Q: What does r2SCAN+rVV10 give for Hf3Se4 [P63/mmc, hexagonal]?
A: The bulk modulus is 59 GPa.

Q: What does r2SCAN+rVV10 give for Au6Sn7Si3P12 [C2, monoclinic]?
A: The lattice thermal conductivity along a at 300 K by the Boltzmann equation in r2SCAN is 0.34 W/(m K), the lattice thermal conductivity along b at 300 K by the Boltzmann equation in r2SCAN is 0.37 W/(m K), the lattice thermal conductivity along c at 300 K by the Boltzmann equation in r2SCAN is 0.38 W/(m K), the free path beyond which half of the heat is carried at 300 K by the Boltzmann equation in r2SCAN is 14.4 nm, the mean lattice thermal conductivity with one isotope of each element at 300 K by the Boltzmann equation in r2SCAN is 0.37 W/(m K) and the share of the heat-carrying phonons' scattering that is by four-phonon collisions at 300 K by the Boltzmann equation in r2SCAN is 24.3 %.

Q: What does r2SCAN give for Pt4Zn3Ga [Pmmm, orthorhombic]?
A: The phonon-limited resistivity at 300 K along the best direction in r2SCAN is 3.81 μΩ cm, the ratio of the highest to the lowest resistivity by direction in r2SCAN is 2.14, the phonon-limited resistivity at 77 K by Ziman's formula in r2SCAN is 1.12 μΩ cm, the rise of the phonon-limited resistivity with temperature at 300 K in r2SCAN is 0.345 % per K, the Drude lifetime of the electrons at 300 K in r2SCAN is 18.8 fs and the plasma energy in r2SCAN is 6.94 eV.

Task: estimate the r2SCAN+rVV10 result for HgGe3Si4As2 [P-3m1].
Answer: energy above competing phases 63 meV/atom and cohesive energy 3.81 eV/atom

Task: estimate the phonons at Γ and the response to a field (r2SCAN) result for ScInO3 [R-3, rhombohedral].
Answer: static permittivity, as AMSET was given it 14.9 and polar phonon's effective energy 77 meV

Task: estimate the HSE06 with spin-orbit coupling where it matters, at 300 K result for CuGa3P2S2 [Pm, monoclinic] (carriers: electrons).
Answer: density-of-states mass of the electrons in HSE06 0.22 mₑ

Q: What does r2SCAN+U give for LuMo2O6 [Pna21]?
A: The volume is 11.8 Å³/atom.

Task: estimate the r2SCAN result for the SiB4Se4(110) surface [I-4, tetragonal].
Answer: ionization energy 5.35 eV